formula & symmetry & case & functional & remark & isotropic ²⁷Al hyperfine coupling a [MHz] & axial ²⁷Al hyperfine coupling b (A∥ = a + 2b) [MHz] \\
\hline
AlN (aluminum nitride) & - & Ge–Be complex ($\mathrm{Ge_{Al}}$–$\mathrm{Be_{Al}}$), charge +1, spin 1/2, about C1 symmetry, nucleus: Al with 4 N at 1.87 to 1.90 Å, 1.89 Å from the atom with the most spin & DD-PBE0 on HSE06 geometries & the isotropic part lacks core polarization & -26.9 & 1.02 \\
α-Al2O3 & R-3c & Si on Al's site next to Y on Al's site, charge 0, spin 1/2, about C3 symmetry, nucleus: Al with 6 O at 1.77 to 2.11 Å, 2.91 Å from the atom with the most spin, mean of 3 alike & PBEsol on HSE06 geometries & this charge is never the stable one; the isotropic part lacks core polarization & -3.69 & 0.53 \\